1. AlGaI$_{6}$Sn (space group No. 146), uniaxially strained by -0.5% along [1$\bar{1}$00]: PET-OMat-S+D3(BJ) (machine-learned potential) lowest optical phonon at the zone centre (negative if imaginary) 22.82 cm⁻¹
2. Cd$_{2}$SiTe$_{4}$ (space group No. 121), at the lattice parameters of Mg$_{2}$SiTe$_{4}$: r2SCAN meta-GGA lowest optical phonon at the zone centre (negative if imaginary) 42.13 cm⁻¹, mean electronic relative permittivity 7.346, long-wavelength refractive index (mean over directions) 2.710, birefringence (extraordinary less ordinary index) -0.039
3. HgMgP$_{4}$Si$_{2}$ (space group No. 82): r2SCAN meta-GGA lowest optical phonon at the zone centre (negative if imaginary) 70.05 cm⁻¹, mean lattice thermal conductivity at 300 K 7.195 W/(m K), lattice thermal conductivity across the c axis at 300 K 7.351 W/(m K), lattice thermal conductivity along the c axis at 300 K 6.883 W/(m K), mean lattice thermal conductivity at 300 K with a single isotope of each element 7.288 W/(m K)
4. CaCdPH (space group R-3m): SevenNet-l3i5 (machine-learned potential) lowest optical phonon at the zone centre (negative if imaginary) 64.71 cm⁻¹
5. Zn4InGaO7 (space group P63/mmc): DFT (PBEsol) lowest optical phonon at the zone centre (negative if imaginary) 25.09 cm⁻¹
6. ZnHg3S3Se (space group R3m): Stillinger-Weber (force field) lowest optical phonon at the zone centre (negative if imaginary) 37.84 cm⁻¹
7. Co$_{3}$Cr (space group No. 221): DFT (PBEsol) lowest optical phonon at the zone centre (negative if imaginary) 184.2 cm⁻¹
8. I$_{6}$NaRbTe (space group No. 149): PET-MAD-S 1.6 (machine-learned potential) (remark: doubtful: it relaxed to a cell whose proportions differ from the given one's by over 8%) lowest optical phonon at the zone centre (negative if imaginary) 14.90 cm⁻¹
9. ZnSnBi2 (space group I-42d), -1.5% uniaxial strain along [001]: PET-OMat-S (machine-learned potential) lowest optical phonon at the zone centre (negative if imaginary) 31.40 cm⁻¹
10. ordered Rb$_{0.5}$K$_{1.5}$O (space group No. 115): DFT (PBEsol) lowest optical phonon at the zone centre (negative if imaginary) 41.43 cm⁻¹, mean electronic relative permittivity 3.312, long-wavelength refractive index (mean over directions) 1.820
11. Cu$_{2}$MgSe$_{3}$SnTe (space group No. 8): PET-OMat-S (machine-learned potential) lowest optical phonon at the zone centre (negative if imaginary) 48.64 cm⁻¹
12. Al$_{4}$NiPtRh$_{2}$ (space group No. 166), [1$\bar{1}$00], [0001] shear strain component = +3%: DFT (PBEsol) lowest optical phonon at the zone centre (negative if imaginary) 95.45 cm⁻¹
13. CaPdNiP2 (space group I-4m2), +3.6% axial strain in the [001] direction: DFT (PBEsol) lowest optical phonon at the zone centre (negative if imaginary) 88.51 cm⁻¹
14. Be$_{2}$P$_{3}$Pb$_{2}$Sb (space group No. 5): PET-OMat-S (machine-learned potential) lowest optical phonon at the zone centre (negative if imaginary) 63.77 cm⁻¹
15. CsNa$_{2}$Sb (space group No. 225): SOGGA lowest optical phonon at the zone centre (negative if imaginary) 64.23 cm⁻¹, birefringence (extraordinary less ordinary index) 0.000
16. pyrochlore Lu$_{2}$O$_{7}$V$_{2}$ (space group No. 227): r2SCAN meta-GGA lowest optical phonon at the zone centre (negative if imaginary) -72.80 cm⁻¹
17. Ba$_{4}$BrHN$_{2}$ (space group No. 166): PET-OMat-S (machine-learned potential) lowest optical phonon at the zone centre (negative if imaginary) 23.06 cm⁻¹
18. Bi$_{2}$Cs$_{2}$PbSr (space group No. 115): SevenNet-l3i5 (machine-learned potential) (remark: doubtful: it relaxed to a cell whose proportions differ from the given one's by over 8%) lowest optical phonon at the zone centre (negative if imaginary) 22.20 cm⁻¹
19. MgIn2GeO6 (space group R3): SevenNet-0+D3(BJ) (machine-learned potential) lowest optical phonon at the zone centre (negative if imaginary) 134.9 cm⁻¹
20. As$_{2}$BaNi (space group No. 63): r2SCAN meta-GGA lowest optical phonon at the zone centre (negative if imaginary) 33.05 cm⁻¹
21. AuBaGaNi (space group No. 160): MACE-MPA-0 (machine-learned potential) lowest optical phonon at the zone centre (negative if imaginary) 39.85 cm⁻¹
22. CrGa$_{2}$S$_{4}$ (space group No. 164), (0001) plane strained biaxially by -1.5%: rVV10 lowest optical phonon at the zone centre (negative if imaginary) 43.29 cm⁻¹
23. Li$_{2}$Ni$_{3}$Si (space group No. 166): DFT (PBEsol) lowest optical phonon at the zone centre (negative if imaginary) 120.3 cm⁻¹
24. Be4Se3O (space group Amm2): DFT (PBEsol) lowest optical phonon at the zone centre (negative if imaginary) -340.0 cm⁻¹